| Compound | Space group | Case | measured | Functional | Result |
|---|---|---|---|---|---|
| cadmium selenide CdSe | Pa$\bar{3}$ | - | CdSe (P63mc): density 5.653 g/cm³; CdSe (α, P63mc): band gap 1.74 eV (298 K) | hybrid DFT (HSE06) | calculated least direct gap 0.86 eV; density 6.03 g/cm³; energy above competing phases 98 meV/atom |
| Hg$_{2}$PI | I$\bar{4}$2d | - | - | DFT (PBEsol) | shear modulus 11 GPa; Young's modulus 29 GPa |
| AcIn3 | Pm-3m | (111) surface | - | DFT (PBEsol) | surface energy 0.73 J/m2 |
| Hg$_{5}$CuCsAs$_{4}$Te$_{4}$Se$_{8}$ | I$\bar{4}$ | - | - | r2SCAN+rVV10 | magnetic moment 0.00 μB/atom |
| ruthenium iridium zinc silicide Ru$_{2}$IrZnSi$_{2}$ | P$\bar{3}$m1 | - | - | r2SCAN, intrinsic part, bands filled at 300 K | spin Hall conductivity in r2SCAN with the spin along its own flow 17 ħ/e S/cm; spin Hall conductivity in r2SCAN -12 ħ/e S/cm |
| Si$_{41}$C$_{39}$ | P$\bar{4}$ | temperature: 300 | - | Boltzmann equation in r2SCAN | mean width of the phonons, as a share of their frequency, at 300 K by the Boltzmann equation in r2SCAN 0.15 % |
| platinum selenide PtSe | P4$_{2}$/mmc | (101) surface plane | - | DFT (r2SCAN) | surface energy 0.74 J/m2 |
| Be$_{2}$MgCa$_{2}$P$_{2}$S$_{2}$ | P$\bar{3}$m1 | - | - | HSE06+D3 | calculated band gap 1.81 eV |